According to DFT (PBEsol), LaO₂ (C2/m) has a VRH shear modulus G of 54.50 GPa, an aggregate Young's modulus Y (VRH) of 143.6 GPa, a VRH Poisson's ratio of 0.318, a longitudinal wave speed cL in a polycrystal of 5.698 km/s and an isotropic aggregate VS of 2.946 km/s.